Computed values

WTaSSe3 (C2/m) | rev-vdW-DF2 | formation enthalpy -0.76 eV atom⁻¹
BaZrS4 (C2/c) | r²SCAN | formation enthalpy -1.65 eV atom⁻¹
PbSi4 (Imm2) | LDA (remark: doubtful: it includes the strain energy of another functional's geometry) | formation enthalpy 0.22 eV atom⁻¹
Y2Ti2Rh3 (R-3m) | r²SCAN | formation enthalpy -0.76 eV atom⁻¹
IrS2 (P4_2/mnm) | MACE-MPA-0 (machine-learned potential) | formation enthalpy -0.20 eV atom⁻¹; vs observed: IrS2 (Pnma): formation enthalpy = -138 kJ/mol
C10H8N2O2Se (P-1) | r2SCAN+D3(BJ) | formation enthalpy -0.05 eV atom⁻¹
AsCl5 (P2_1/c) | optPBE-vdW (remark: doubtful: it includes the strain energy of another functional's geometry) | formation enthalpy -0.60 eV atom⁻¹
VCrGaC (P6_3mc) | PBEsol | formation enthalpy -0.40 eV atom⁻¹